Calculated properties

SrSn(PO4)2 in C2/c, interstitial H / HSE / (1−/1+) defect level above the top of the valence band: 4.27 eV / (1−/1+) defect level below the bottom of the conduction band: 1.55 eV
PrNi₂P₂ in I4/mmm, tetragonal / r²SCAN (remark: 4f levels left out) / theoretical electronic band gap: 0.00 eV
cubic RuSe₂, point defect N_Se / HSE / (1−/0) defect level above the top of the valence band: 0.91 eV / (1−/0) defect level below the bottom of the conduction band: 0.36 eV
wurtzite AlN in P63mc, Si on N's site / HSE (remark: further charges may be stable) / (1−/0) defect level above the top of the valence band: 2.91 eV / (1−/0) defect level below the bottom of the conduction band: 2.69 eV
Zn₂SeS in P4̄m2, tetragonal, point defect V_Zn / HSE / (0/2+) defect level above the top of the valence band: 0.27 eV / (0/2+) defect level below the bottom of the conduction band: 2.49 eV / (1−/0) defect level above the top of the valence band: 0.87 eV / (1−/0) defect level below the bottom of the conduction band: 1.88 eV / (2−/1−) defect level above the top of the valence band: 1.05 eV / (2−/1−) defect level below the bottom of the conduction band: 1.71 eV
Ga₃AlN₄ in Cm, monoclinic, point defect V_Ga, 2a position with (x, y, z) = (0.25, 0, 0.58) / r2SCAN with HSE06 band edges / (1−/0) defect level above the top of the valence band: 1.60 eV / (1−/0) defect level below the bottom of the conduction band: 2.12 eV / (3−/2−) defect level above the top of the valence band: 2.78 eV / (3−/2−) defect level below the bottom of the conduction band: 0.95 eV
RbCdCl₃ in Pnma, orthorhombic, point defect V_Rb, optimal growth conditions for forming the defect / r2SCAN+rVV10 with HSE06 band edges (remark: further charges may be stable) / formation energy with the Fermi level at midgap: 0.60 eV
MgCN2 in P63/mmc, Li on Mg's site, in the growth that favours it most / r2SCAN with HSE06 band edges (remark: further charges may be stable) / defect formation energy at the valence band maximum (q = 0): 2.42 eV / defect formation energy at the valence band maximum (q = -1): 3.43 eV
AgCrF₄ in P2₁/c, monoclinic, (001)-oriented surface, F-terminated, with F and AgCr beneath, from the bulk band edges / HSE / ionization potential (IP): 7.38 eV
FeNb4S8 in P63/mmc / r²SCAN / theoretical electronic band gap: 0.00 eV
orthorhombic CaSiN₂, point defect V_Ca, 8c site (0.24, 0.51, 0.57) / r2SCAN with HSE06 band edges / number of unpaired electrons (q = -1): 1 / number of unpaired electrons (q = -2): 0.00
InSiP₃ in Pnma, orthorhombic, point defect V_In / r2SCAN with HSE06 band edges (remark: further charges may be stable) / (1−/0) defect level above the top of the valence band: 0.02 eV / (1−/0) defect level below the bottom of the conduction band: 0.49 eV / (2−/1−) defect level above the top of the valence band: 0.06 eV / (2−/1−) defect level below the bottom of the conduction band: 0.44 eV / (3−/2−) defect level above the top of the valence band: 0.14 eV / (3−/2−) defect level below the bottom of the conduction band: 0.36 eV
SrSnO₃ in Imma, orthorhombic, point defect Li_Sr / HSE (remark: The perfect crystal gains by a distortion that a defect or a carrier set off in another calculation, so it is probably unstable at 0 K, and these numbers are for the undistorted form) / (1−/0) defect level above the top of the valence band: 0.67 eV / (1−/0) defect level below the bottom of the conduction band: 2.80 eV
TiW₃ in Fm3̄m, cubic, Ga at infinite dilution / r²SCAN (remark: it replaces W; with a chemical potential of -0.11 eV for the replaced atom) / solution energy relative to the elemental solute: -0.39 eV
Ba₂TiS₄ in P2₁/m, monoclinic, (010)-oriented surface, S-terminated, with Ba₂TiS₂ beneath / r2SCAN+rVV10 / occupied surface-state level above the bulk VBM: 0.17 eV / directionally averaged tensile surface stress: 0.1 N/m
TaV₂O₆ in Amm2, orthorhombic / r2SCAN+U / magnetization M: 0.33 μB per atom